Simulation summary

Within r2SCAN meta-GGA, LaNb8O14 (Pbam) is found to have a volume of 12.3 Å³ per atom.
Cs2RbK6P3 (Pmmn, No. 59) was studied in LAK, where its magnetic moment equals 0.00 μB per atom.
Within SCAN, Ba2BeP2 (Ibam, No. 72) is found to have a density of 4.29 g/cm³.
Sr2CdO3 (P-3m1, No. 164) was studied in r2SCAN+rVV10, where its magnetic moment equals 0.00 μB per atom.
Within r2SCAN+rVV10, ordered TlSbTe0.25S1.75 (100) (P1, No. 1) is found to have a surface energy of 0.18 J/m².
CuGa2RhS5 (P21/m) was studied in r2SCAN+rVV10, where its density equals 4.56 g/cm³, its energy above competing phases equals 10 meV/atom and its cohesive energy equals 4.20 eV/atom.
Fe2Ga2Te5 (P2) was studied in r2SCAN+rVV10, where its density equals 5.82 g/cm³, its energy above competing phases equals 12 meV/atom and its cohesive energy equals 3.40 eV/atom.
Fe4CoIr3 (Im-3m) was studied in r2SCAN meta-GGA, where its shear modulus equals 100 GPa and its Young's modulus equals 262 GPa.
Within r2SCAN+rVV10, LaVP2 (Pcca, No. 54) is found to have a density of 5.10 g/cm³, an energy above competing phases of 83 meV/atom, a cohesive energy of 5.36 eV/atom and a states at Fermi level of 0.25 per eV per atom.
Within r2SCAN meta-GGA, the (010) surface of TaRhCu (Cmcm) is found to have a surface energy of 2.37 J/m².
Within PBEsol+DMFT at 600 K, Ba8Sc2Cr4Hf5Ge2V2O20 (P4/mmm, No. 123) (double counting: following, bands: pbesol, kelvin: 600) is found to have a magnetic ions' share of the states at the poorer edge of the gap by DMFT, taken as 0 if there is no gap or a wide band sets it of 0.00 %.
Sr4CoN3 (I4/mmm, No. 139) was studied in r2SCAN meta-GGA, where its magnetic moment equals 0.26 μB per atom.
Within r2SCAN meta-GGA, GaTiN (P3m1) is found to have a volume of 12.7 Å³ per atom.
TiV2O5 (C2/c) was studied in r2SCAN+U, where its formation energy equals -2.79 eV per atom.
Within r2SCAN+rVV10, Mn7Rh8P (Pm-3m, No. 221) is found to have a volume of 13.6 Å³ per atom.
Cu4Mg3Fe2Al8Te20 (I-42m, No. 121) was studied in r2SCAN meta-GGA, where its magnetic moment equals 0.00 μB per atom.
Mo3Co (Pm-3n, No. 223) was studied in r2SCAN meta-GGA, where its largest atomic moment equals 1.71 μB, its magnetisation equals 0.44 T, its size of the spin polarisation at Fermi level equals 26 % and its lead of parallel spins over the best other order equals 49 meV per magnetic atom.
Co3NiIn6 (Cm, No. 8) (double counting: fixed, bands: pbesol, kelvin: 600) was studied in PBEsol+DMFT at 600 K with a fixed double counting, paramagnetic, where its paramagnet's gap by DMFT equals 0.0 eV, its mass enhancement by DMFT equals 1.68, its electronic heat capacity coefficient γ by DMFT, per formula unit equals 37.6 mJ/(mol K²), its paramagnet's largest lasting local moment along one axis by DMFT equals 0.49 μB and its largest instantaneous local moment along one axis by DMFT equals 1.47 μB.
Within r2SCAN meta-GGA, ordered In0.5GaAl0.5O3 (Pna21, No. 33) is found to have a formation energy of -2.30 eV per atom.
CuAl2PN4 (I-42m, No. 121) was studied in r2SCANh, where its volume equals 9.9 Å³ per atom.
Within r2SCAN meta-GGA, Ce2Mn3CoB12 (Pmm2, No. 25) is found to have a shear modulus of 187.7 GPa and a Young's modulus of 436 GPa.
Within r2SCAN meta-GGA, RbSr2AsI2 (R-3m, No. 166) is found to have a calculated least direct gap of 1.97 eV.
Within r2SCAN meta-GGA, TaOs3 (Pm-3m, No. 221) is found to have a bulk modulus of 358 GPa.
Within r2SCAN meta-GGA, CdMn3S4 (P-43m, No. 215) is found to have a volume of 22.4 Å³ per atom.